Relaxed structures from a DFT study of the gas-phase addition Mo((CH3)3CN)2Cl2 + SiH4 → MoH(SiH3NC(CH3)3)((CH3)3CN)Cl2

They can include metastable forms and fragments. Learned potentials proposed many of the starting structures.

A free molecule (8 C, 2 Cl, 22 H, 1 Mo, 2 N and 1 Si atoms, singlet), relaxed in ωB97X-D3(BJ):
36
pbc="F F F"
Mo -0.701 0.175 -0.865
C 2.493 -2.276 -0.817
H 1.772 -3.016 -0.437
H 3.318 -2.811 -1.311
H 2.903 -1.715 0.036
C 1.82 -1.332 -1.819
C 2.776 -0.225 -2.28
H 2.259 0.471 -2.956
H 3.631 -0.67 -2.812
H 3.155 0.344 -1.418
C 1.242 -2.104 -3.01
H 2.054 -2.61 -3.554
H 0.518 -2.858 -2.668
H 0.723 -1.42 -3.697
N 0.709 -0.677 -1.148
C -1.36 2.634 2.164
H -2.223 3.12 2.645
H -0.549 2.573 2.905
H -1.025 3.263 1.325
C -1.757 1.245 1.652
C -2.91 1.384 0.647
H -2.647 2.059 -0.182
H -3.215 0.405 0.242
H -3.79 1.814 1.146
C -2.183 0.315 2.793
H -1.39 0.212 3.549
H -2.426 -0.683 2.399
H -3.075 0.718 3.298
N -0.577 0.656 0.959
Si 0.876 0.166 1.818
H 2.074 0.628 1.084
H 0.894 0.778 3.17
H 0.904 -1.309 1.964
Cl -0.532 2.291 -1.894
Cl -2.16 -0.404 -2.615
H -1.597 -1.142 -0.316
